First-principles data

Sr₂Pt₄CuAl₃ intermetallic in P4̄m2, Ga_Al (4-fold site), 1 in every 12 substituted by r²SCAN -> density of electronic states g(E) within roughly 0.4 eV on either side of the Fermi level 0.425 states/eV per atom
Ti₆ZnBi intermetallic in P6̄m2, Pb_Bi, 1 in every 6 substituted by HSE06 -> density of electronic states g(E) within roughly 0.4 eV on either side of the Fermi level 0.663 states/eV per atom
YSc₃Cu₄ intermetallic in P4/mmm, Nb_Sc (site 3 of 3), 1 in every 12 substituted by r2SCAN+SOC (remark: doubtful: the average over energy may be far from the value at the Fermi level itself, and can even change the other way) -> density of electronic states g(E) within roughly 0.4 eV on either side of the Fermi level 0.717 states/eV per atom
SrCu2Al3 in Cmcm, neutral B interstitial, 24-atom cell by GGA-PBEsol -> density of electronic states g(E) within roughly 0.4 eV on either side of the Fermi level 0.326 states/eV per atom
ordered Ta₁.₇₅Nb₀.₂₅N in P3m1, C_N (site 4 of 4), 1 in every 16 substituted by HSE06 -> density of electronic states g(E) within roughly 0.4 eV on either side of the Fermi level 0.335 states/eV per atom
Y2Pd4ZnSi3 in P-4m2, neutral Pd vacancy (site 1 of 3), 30-atom cell by HISS -> density of electronic states g(E) within roughly 0.4 eV on either side of the Fermi level 0.381 states/eV per atom
Mg3Y3LuCo2 in Pm by HSE06 -> density of electronic states g(E) within roughly 0.4 eV on either side of the Fermi level 0.564 states/eV per atom, ΔE_mix vs. P2/m Mg₃Y₄Co₂ and P2/m Mg₃Lu₄Co₂ -0.164 meV/atom
ordered HfSe₁.₅Te₀.₅ in C2/m, Sb_Te, 1 in every 4 substituted by r²SCAN -> density of electronic states g(E) within roughly 0.4 eV on either side of the Fermi level 0.160 states/eV per atom
CuAl2-type iron digermanide, Al_Fe, 1 in every 8 substituted by HISS -> density of electronic states g(E) within roughly 0.4 eV on either side of the Fermi level 0.271 states/eV per atom, spin polarization near EF 16.61 %, net spin magnetisation per cell 15.16 Bohr magnetons, largest local magnetic moment (spin contribution) 3.109 Bohr magnetons
MgSc2Pd4Sn in R-3m by GGA-PBEsol -> density of electronic states g(E) within roughly 0.4 eV on either side of the Fermi level 0.464 states/eV per atom
V2AgGa in P21/m by HSE06 -> density of electronic states g(E) within roughly 0.4 eV on either side of the Fermi level 0.417 states/eV per atom
scandium zirconium titanium phosphide (ScZrTi₂P₂) in I4mm by HSE12s -> density of electronic states g(E) within roughly 0.4 eV on either side of the Fermi level 0.548 states/eV per atom
BaSrPdAl in R3m by HSE12s -> density of electronic states g(E) within roughly 0.4 eV on either side of the Fermi level 0.789 states/eV per atom
Ca2PtZn3Ga4 in P-4m2, neutral Pt-on-Ga antisite (site 2 of 3), 30-atom cell by r2SCAN+SOC -> density of electronic states g(E) within roughly 0.4 eV on either side of the Fermi level 0.404 states/eV per atom
Ag11CuSn3Sb in Pmm2, neutral Sb-on-Sn antisite (next to 11 Ag and 1 Cu), 32-atom cell by LDA -> density of electronic states g(E) within roughly 0.4 eV on either side of the Fermi level 0.258 states/eV per atom
monoclinic CoGe in C2/m by LDA -> density of electronic states g(E) within roughly 0.4 eV on either side of the Fermi level 0.685 states/eV per atom